* CuAu-ordered Ga2PAs (space group P-4m2, no. 115): DFT (PBEsol) elastic Debye temperature θ_D 377.1 K
* B2 YAu (space group Pm-3m): DFT (PBEsol) elastic Debye temperature θ_D 207.5 K
* hexagonal MoGe (space group P-6m2, no. 187): DFT (PBEsol) elastic Debye temperature θ_D 438.3 K
* trigonal ScAlGaN3 (space group P3m1, no. 156): DFT (PBEsol) elastic Debye temperature θ_D 811.0 K
* hexagonal LaCu2 (space group P6/mmm, no. 191), lattice parameters set to LaGa2 values: DFT-LDA elastic Debye temperature θ_D 119.1 K
* tetragonal TiIrAl2 (space group I-4m2, no. 119): DFT (PBEsol) elastic Debye temperature θ_D 398.5 K
* fluorite-type AuGa2: DFT (PBEsol) elastic Debye temperature θ_D 174.2 K [measured: Debye temperature = 196 K (fluorite)]
* tetragonal InAl2N3 (space group I-4m2, no. 119): DFT (PBEsol) elastic Debye temperature θ_D 615.6 K
* hcp Lu, at 1 GPa: DFT (PBEsol) elastic Debye temperature θ_D 203.9 K [measured: Lu (P63/mmc) at ambient pressure: Debye temperature = 185 K (from elastic constants, at 0 K)]
* 4H-ZnS, initially P63mc: PET-OMAD-S (machine-learned potential) elastic Debye temperature θ_D 354.4 K [measured: ZnS (phase not stated): Debye temperature = 336 K]
* AlB2-type YB2: DFT (PBEsol) elastic Debye temperature θ_D 799.7 K
* trigonal WAlN2 (space group P3m1, no. 156): DFT (PBEsol) elastic Debye temperature θ_D 504.4 K
* AlB2-type TaB2, at 3 GPa: DFT (PBEsol) elastic Debye temperature θ_D 669.0 K [measured: TaB2 (P6/mmm) at ambient pressure: Debye temperature = 545 K]
* tetragonal TiMo3 (space group P4/mmm, no. 123): DFT (PBEsol) elastic Debye temperature θ_D 399.9 K
* wurtzite GaN, -2% uniaxial strain parallel to [0001]: DFT (PBEsol) elastic Debye temperature θ_D 613.8 K [measured: unstrained GaN (P63mc): Debye temperature = 600 K (298 K)]
* hexagonal TaNbP2 (space group P-6m2, no. 187): DFT (PBEsol) elastic Debye temperature θ_D 500.6 K